Calculated properties

| crystal | space group | system | theory | ionisation energy [eV] |
|---|---|---|---|---|
| Bi2SeO6 | Ccce | (110) surface, 8.0 Å film | DFT-HSE06 | 7.49 |